First-principles data

Within r²SCAN, AgMg2GaSe4 in Pmn21, orthorhombic (+3.6% biaxial strain in the (010) plane) is found to have a hole mass (harmonic mean over directions) of 0.555 m_e, an energy relative to the unstrained cell of 15.93 meV/atom and a mean in-plane stress, positive in tension of 2.778 GPa.
Mg2GeCo3O6 in P3m1, trigonal was studied in GGA-PBE, where its density of states within about 0.4 eV of the Fermi level equals 0.667 states/eV per atom, its spin polarisation near the Fermi level equals -89.90 % and its largest spin moment on one atom equals 2.591 μB.